DFT results

v2-sregTM predicts that a 2D sheet of ordered MoSe<sub>0.5</sub>Te<sub>1.5</sub> in Cm, monoclinic (2-layer stack) (remark: doubtful) has an electron affinity of 4.35 eV.
HSE03 gives a 2D sheet of ordered SnS<sub>1.5</sub>Te<sub>0.5</sub> in C2/m, monoclinic (2-layer stack) an electron affinity of 5.16 eV.